Simulation summary

Formula  Case  Functional  Remark  Result
slab of Si(111) whose top-layer atoms are each capped with one H  etch step (*Si)GeCl3 + HF(g) + H2O(g) → *SiH + GeCl3F(g) + H2O(g) (HF breaking the last Ge-Si back bond, with H2O as the proton's relay), simulation box with 1.15 nm² in-plane area  transition-state theory on r2SCAN+rVV10  this method missed its lab check on barriers  base-10 logarithm of the first-order rate constant in s⁻¹ for reaction of the adsorbed reactant at 25 °C -30.7; base-10 logarithm of the first-order rate constant in s⁻¹ for reaction of the adsorbed reactant at 250 °C -13.0; base-10 logarithm of the first-order rate constant in s⁻¹ for reaction of the adsorbed reactant at 600 °C -3.6
clean InP(110) surface  etch step SF4(g) → 2 F (each on 1 In) + SF2 (on 1 P) (SF4 breaking its S-F bond), periodic surface cell, 1.47 nm² in area  transition-state theory on r2SCAN+rVV10  not checked against measurements; the saddle may be that of another motion  log10 of the rate constant of crossing the barrier in s⁻¹ from the start of the path, 25 °C 10.8; log10 of the rate constant of crossing the barrier in s⁻¹ from the start of the path, 250 °C 11.4; log10 of the rate constant of crossing the barrier in s⁻¹ from the start of the path, 600 °C 11.8